| Formula | Case | Method | Shortest bond from adsorbate S to surface Ir [Å] | Largest change in S-C bond length on adsorption [Å] | Largest change in S-H bond length on adsorption [Å] |
|---|---|---|---|---|---|
| ethanethiol/Ir(111) adsorption system with a bare substrate surface | associative (non-dissociative) adsorption at 0.98 nm⁻² | r²SCAN+rVV10 | 2.31 | 0.016 | 0.011 |